| Compound | Method | Remark | Result |
|---|---|---|---|
| cubic InSb(100)/chalcopyrite ZnSnSb2(100) interface, coincidence cell 3 | r2SCAN+rVV10 | not checked against measurements | valence-band offset (InSb minus ZnSnSb2) -0.14 eV; conduction-band offset (InSb minus ZnSnSb2) -0.31 eV |
| hexagonal MoTe2(0001)/rhombohedral CrGeTe3(0001) interface | r2SCAN+rVV10 with HSE06 band edges | - | valence-band offset (MoTe2 minus CrGeTe3) 0.03 eV; conduction-band offset (MoTe2 minus CrGeTe3) 0.67 eV |
| InSe(0001) (P6_3/mmc)/rhombohedral Sb2TeSe2(0001) interface | r2SCAN+rVV10 with HSE06 band edges | this method missed its lab check | valence-band offset (InSe minus Sb2TeSe2) -0.57 eV; conduction-band offset (InSe minus Sb2TeSe2) 0.22 eV |
| tetragonal Bi2OS2(001)/trigonal La2O3(0001) interface | r2SCAN+rVV10 with HSE06 band edges | - | valence-band offset (Bi2OS2 minus La2O3) 1.19 eV; conduction-band offset (Bi2OS2 minus La2O3) -3.42 eV |
| tetragonal InGaAs2(001) [zincblende (100)]/cubic CuBr(100) interface, coincidence cell 2 | HSE | not checked against measurements | valence-band offset (InGaAs2 minus CuBr) -0.01 eV |
| tetragonal SnO2(100)/trigonal SiO2(10-10) interface | r2SCAN+rVV10 with HSE06 band edges | - | valence-band offset (SnO2 minus SiO2) 0.46 eV; conduction-band offset (SnO2 minus SiO2) -4.55 eV |
| tetragonal ZnSnP2(100)/cubic InP(100) interface, coincidence cell 2 | HSE | not checked against measurements | valence-band offset (ZnSnP2 minus InP) 0.13 eV |
| hexagonal MgTe(10-10)/rhombohedral Bi2Te3(0001) interface | r2SCAN+rVV10 with HSE06 band edges | - | valence-band offset (MgTe minus Bi2Te3) -0.28 eV; conduction-band offset (MgTe minus Bi2Te3) 2.75 eV |